Computed values

crystal & space group & case & functional & remark & γ_surf [J m-2] \\
\hline
SrZnGa2Sn & Imm2 & (100) surface, 4.5 Å film & PET-OMat-S (machine-learned potential) & - & 0.50 \\
(110) In3Hf5 surface & P4/mmm & 8.7 Å thin film & r2SCAN & - & 1.64 \\
(010) ordered Ga0.25Al0.75P0.5Sb0.5 surface & Cm & 8.2 Å thin film & r2SCAN+D3(BJ) & doubtful: it includes the strain energy of another functional's geometry & 0.82 \\
(11-20) CuNiCo5 surface & R3m & 3.7 Å thin film & PBEsol & - & 2.74 \\
(001) Mo4W2TaTi2 surface & C2/m & 6.7 Å thin film & r2SCAN & - & 2.76 \\
(10-10) ZnCaGe surface & P-62m & 11.9 Å thin film & PBEsol & - & 1.11 \\
(11-20) WNb2CN2 surface & P-6m2 & 5.9 Å thin film & r2SCAN+SOC & doubtful: it includes the strain energy of another functional's geometry & 2.93 \\
(001) SnLa surface & Cmcm & 6.6 Å thin film & PBEsol & - & 0.95 \\
(100) Mo2Y2Ge2C surface & C2/m & 9.2 Å thin film & r2SCAN & - & 2.36 \\
BaSc4Al5 & P4/mmm & (101) surface, 13.6 Å film & PBEsol & - & 1.33 \\
(100) AuPd5 surface & C2/m & 6.8 Å thin film & MACE-MPA-0 (machine-learned potential) & - & 1.24 \\
(001) In6NiRh5 surface & P2/m & 6.8 Å thin film & vdW-DF3-opt1 & doubtful: it includes the strain energy of another functional's geometry & 1.29 \\